| Compound | Space group | System | Functional | Remark | Result |
|---|---|---|---|---|---|
| gaseous Zr(OMe)4(NH3) | - | name: amminetetramethoxozirconium | binary-encounter-Bethe (BEB) theory on G0W0 levels//ωB97X-D3(BJ) | not checked against measurements | total ionization cross section at an incident electron energy of 70 eV 28.4 Å²; total ionization cross section at an incident electron energy of 100 eV 28.2 Å²; total ionization cross section at an incident electron energy of 200 eV 23.0 Å²; total ionization cross section at an incident electron energy of 500 eV 13.8 Å²; total ionization cross section at an incident electron energy of 1000 eV 8.43 Å² |
| amorphous oxide with a metal composition of In:Ga:Zn = 4:1:1 | - | O atom (bonded to 1 In, 1 Ga and 2 Zn; 3.69 Å from the defect) at interstitial H (charge -1; as H on metal; nearest metals Zn at 1.8 Å, In at 1.8 Å, Zn at 3.2 Å, Ga at 3.4 Å and Ga at 3.7 Å) | LAK on r²SCAN geometries | such values missed their lab check; a learned potential made the glass; usually not the lowest form at this charge; includes a lasting rearrangement of the glass; the sign means little, as η is near 1 | C_Q(¹⁷O) -2.76 MHz |
| amorphous In-Zn-O with In:Zn = 1:1 | - | O atom (bonded to 2 In and 2 Zn; to 1 In and 3 Zn without the defect; 2.38 Å from the defect) at interstitial H (charge -1; as H on metal; nearest metals Zn at 1.6 Å, In at 2.0 Å, Zn at 2.4 Å, Zn at 2.7 Å and Zn at 3.1 Å) | HSE06 on r²SCAN geometries | such values missed their lab check; a learned potential made the glass; usually not the lowest form at this charge; includes a lasting rearrangement of the glass | C_Q(¹⁷O) -2.53 MHz |
| α-Al2O3 | R-3c | Cr_Al, charge +1, spin 1, about C1 symmetry, nucleus: Al with 6 O at 1.85 to 1.96 Å, 3.26 Å from the atom with the most spin, mean of 2 alike | HSE06 | the isotropic part lacks core polarization | principal ²⁷Al hyperfine coupling of smallest magnitude 3.27 MHz; ²⁷Al principal hyperfine constant Aii (middle in magnitude) 3.36 MHz; largest-magnitude principal value of the ²⁷Al hyperfine tensor 5.74 MHz |
| gaseous Ir(EtCp)(C2H4) | - | name: (ethylcyclopentadienyl)(ethylene)iridium | G0W0@ωB97X-D3(BJ)//ωB97X-D3(BJ) | not checked against measurements | binding energy of occupied level 13 counted down from the HOMO, degenerate levels counted once 14.6 eV; binding energy of occupied level 14 counted down from the HOMO, degenerate levels counted once 15.0 eV; binding energy of occupied level 15 counted down from the HOMO, degenerate levels counted once 15.6 eV; binding energy of occupied level 16 counted down from the HOMO, degenerate levels counted once 17.1 eV; binding energy of occupied level 17 counted down from the HOMO, degenerate levels counted once 18.0 eV; binding energy of occupied level 18 counted down from the HOMO, degenerate levels counted once 18.3 eV |
| wurtzite AlN | - | Mo_Al, spin magnetic moments of 2 and 1 μB in charge states +1 and 0, respectively | HISS | the spin is unsure; from an extrapolated curve; such barriers missed their lab check, and real ones can be far lower | Eb,n (classical, CC diagram, q = +1 before capture) 0.91 eV |
| cubic AlSb | F-43m | Sb primary knock-on atom (PKA), single 13.1 eV recoil event, 4 Al nearest neighbours, 144-atom supercell at 0 K, initial velocity ~3° from [111] and 68° from the vector to one of those neighbours, aimed to miss the Al atom 4.6 Å ahead by 2.3 Å | r²SCAN molecular dynamics | - | primary knock-on atom (PKA) kinetic energy Ek at a simulation time of 7.68 fs 12.69 eV; primary knock-on atom (PKA) kinetic energy Ek at a simulation time of 10.18 fs 12.45 eV; primary knock-on atom (PKA) kinetic energy Ek at a simulation time of 15.28 fs 11.90 eV; primary knock-on atom (PKA) kinetic energy Ek at a simulation time of 23.14 fs 11.07 eV; primary knock-on atom (PKA) kinetic energy Ek at a simulation time of 34.1 fs 9.91 eV; primary knock-on atom (PKA) kinetic energy Ek at a simulation time of 52.11 fs 7.18 eV |
| gaseous SnCl2(PMe3) | - | name: dichloro(trimethylphosphine)tin | binary-encounter-Bethe (BEB) theory on Hartree-Fock orbitals with an ωB97M-V threshold | this method missed its lab check | maximum of the total ionization cross section σ_ion(E) for electron collisions 22.3 Å² |
| ferroelectric Pca2_1 ZrO2(001) film sandwiched between Mo(110) electrodes under short-circuit conditions | - | 8 cation planes thick, bcc Mo strained to fit the film, abrupt single-domain model, polarization counted from cubic fluorite, with 1/2 H added for each outermost cation at its top interface, at the top electrode | LDA on r²SCAN+rVV10 geometries | the same calculation in r2SCAN+rVV10 missed its lab check; includes any change in the interface's bonding | ΔΦB for electrons (P away from electrode − P toward electrode) 0.21 eV |
| otherwise H-covered Si(110) | - | band of the bend of SiH bonded to three Si (the lower in wavenumber of 2 such; one mode per cell) beside the reacting site before the step SiH3CH3(g) → SiH2CH3* + H* (at two bonded surface atoms (bare Si and bare Si)), 1.3 nm² cell | PBEsol | not checked against measurements; rough, from few k-points | infrared band strength per cell, summed over the two in-plane axes 70 km/mol |
| activated complex of the gas-phase reaction in which Si2Cl6 silylates HfI4 to yield Hf(SiCl3)I3 and SiCl3I | - | on the singlet potential energy surface | ωB97X-D3(BJ) | - | imaginary-mode wavenumber (magnitude) 105 cm^-1; hafnium–chlorine interatomic distance (shorter additional reactant–reactant bond) 2.71 Å; Mayer bond order of the shorter additional Hf-Cl bond between the two reactants 0.39; length of the longer additional bond between the reactants (Hf-Cl) 2.86 Å; Hf-Cl Mayer bond index for the longer of the additional bonds between the reactant fragments 0.28; Hf–Si bond length (additional bond between the reactants) 3.23 Å |
| α-Ga2O3 | R-3c | interstitial Al, charge +3, no free-carrier scattering, 1e20 defects/cm³, averaged over directions | PBEsol (partly with r²SCAN force constants) + T-matrix and Boltzmann transport | the same calculation in r2SCAN missed its lab check on dopants that give free carriers; the defect's scattering is probably a little low | kL (T = 300 K, boundary scattering length 20 nm) 4.62 W/(m·K); kL (T = 300 K, boundary scattering length 100 nm) 6.54 W/(m·K); kL (T = 300 K, boundary scattering length 1000 nm) 9.34 W/(m·K) |
| CH3N(CH)CH2CH2N(CH3)CH3(a) → CH3N(CH3)CH2CH2NCH3(a) + CH(a) at the Al-terminated Ni2Al3(10-11) surface | - | - | optB88-vdW//rev-vdW-DF2 | not checked against measurements | energy of reaction with all species adsorbed separately -1.72 eV |
| amorphous Ga-Zn oxide (Ga:Zn = 2:1) | - | O atom (bonded to 2 Ga and 1 Zn; 3.60 Å from the defect) at an O vacancy (charge +2; the missing O was bonded to 3 Ga; nearest metals Ga at 2.5 Å, Ga at 3.3 Å, Zn at 3.3 Å, Zn at 3.4 Å and Ga at 3.5 Å) | HSE06 on r²SCAN geometries | such values missed their lab check; a learned potential made the glass; includes a lasting rearrangement of the glass | C_Q(¹⁷O) 4.67 MHz |
| amorphous Ga-Zn-O with Ga:Zn = 1:2 | - | O atom (bonded to 2 Ga and 1 Zn; 2.49 Å from the defect) at interstitial H (charge -1; as a hydroxyl; nearest metals Ga at 2.3 Å, Ga at 2.5 Å, Ga at 2.5 Å, Zn at 3.0 Å and Zn at 3.5 Å) | HSE06 on r²SCAN geometries | such values missed their lab check; a learned potential made the glass; metals trap two of the electrons, and in HSE06 such forms are almost never as stable as charge +1 | C_Q(¹⁷O) 6.26 MHz |
| triclinic ordered GeSe0.75S0.25 | P-1 | Ti_Ge, ordered alloy, 2i site coordinated by 1 S and 2 Se, mean distance 2.53 Å | r²SCAN+rVV10 | - | Q_Bader(Ti), q = +1 1.57 e; Q_Bader(Ti), q = 0 1.39 e; Q_Bader(Ti), q = -1 1.29 e |
| Ag | Fm-3m | Hf on Ag's site at the coherent twin boundary on (111) | r²SCAN (VASP) | - | ΔV_rel at a site remote from the fault plane -2.8 Å^3 |
| bare W(110) surface | - | surface W atom (bonded to 10 W, and to Cl of the adsorbate; level with the adsorbate-free surface's top heavy atom; one of 6 alike) beside the adsorbed product of the step TiCl3* → TiCl2* + Cl* (earlier: TiCl4 dissociates at its bond to Cl), coverage = 0.88/nm2 | RPBE ΔSCF on r²SCAN+rVV10 geometries | its lab check passed, but had no case like this; the product may have lower forms | W 4f7/2 core-level binding energy relative to EF (calibrated against one experimental peak) 31.22 eV; W 4f7/2 binding energy shift relative to the substrate peak -0.17 eV |
| reaction NiH(tmeda)Cl* → Ni(tmeda)Cl* + H* on Al-terminated NiAl(100) | - | tmeda: tetramethylethylenediamine | optB88-vdW//rev-vdW-DF2 | this method puts whole depositions too far uphill | energy of reaction with all species adsorbed separately 0.07 eV |
| hafnon (HfSiO4) | - | (H_i–B_Si) defect complex, charge state 0 | r2SCAN | - | net atomic charge from Bader analysis for one O atom 2.9 Å from the center of the defect -1.48 e; net atomic charge from Bader analysis for one O atom 3.1 Å from the center of the defect -1.48 e; net atomic charge from Bader analysis for one Si atom 3.1 Å from the center of the defect 3.19 e; Hf Bader charge averaged over 2 atoms located 3.2 Å from the center of the defect 2.74 e; net atomic charge from Bader analysis for one Hf atom 3.3 Å from the center of the defect 2.72 e; net atomic charge from Bader analysis for one O atom 3.7 Å from the center of the defect -1.48 e |
| calcium- and germanium-codoped wurtzite AlN, with 16.7% and 16.7% of cation sites occupied, respectively | - | cell relaxed to zero stress, single Al32Ca8Ge8N48 SQS, all units switched together via the layered hexagonal phase | r2SCAN | not checked against measurements | ferroelectric switching barrier 310.6 meV per formula unit; relative energy of the reversed state (initial state = 0, dopants not redistributed) -9.8 meV per formula unit; Ps = ΔP/2 along the c axis 125.6 μC/cm² |
| HF2⁻-mediated Si–N bond breaking in the Si(NH2)2(OH)-NHSiH3 cluster model of silicon nitride in water | - | extra explicit waters: 2, etchant: 1 M, mechanism: associative | ωB97M-V/C-PCM//B3LYP-D4 | this method missed its lab check; probably overstates the barrier, as another protonated group would leave first; ωB97M-V's Si-N barriers are far below those from measured etch rates | Δ‡G at 25 °C (greatest increase from the reactants or any preceding local minimum) 67.0 kJ mol⁻¹; decadic logarithm of the Eyring–Polanyi rate per bond in s⁻¹ at 25 °C with etchant at 1 mol dm⁻³ 1.1 |
| gaseous TeI2 | - | name: tellurium diiodide | binary-encounter-Bethe (BEB) theory on G0W0 levels//ωB97X-D3(BJ) | not checked against measurements | total ionization cross section at an incident electron energy of 70 eV 16.4 Å²; total ionization cross section at an incident electron energy of 100 eV 14.8 Å²; total ionization cross section at an incident electron energy of 200 eV 10.5 Å²; total ionization cross section at an incident electron energy of 500 eV 5.65 Å²; total ionization cross section at an incident electron energy of 1000 eV 3.30 Å² |
| monoclinic ZrO2 | P2_1/c | (Hf_Zr–Cl_O) defect complex, charge 0, spin 1/2, on the O site with 3 Zr at a mean 2.09 Å, about C1 symmetry, nucleus: Zr with 7 O at 2.06 to 2.29 Å, 3.12 Å from the atom with the most spin | DD-PBE0 on HSE06 geometries | hardly checked against measurements for such a metal; the orbital term is left out, and may be large; the isotropic part lacks core polarization | b(⁹¹Zr) (axial hf coupling, A∥ = a + 2b) -6.80 MHz |